DFT results

Crystal  Method  Remark  Energy of reaction with all species adsorbed separately [eV]
the reaction Al(N(CH3)2)F2* → AlF2* + N(CH3)2* on Al/Ru-terminated RuAl(110)  RPBE//rev-vdW-DF2  this method puts whole depositions too far uphill  0.55